According to GGA-PBEsol, Y$_2$SiTe (P4/mmm, No. 123) has a volume of 26.1 Å³/atom.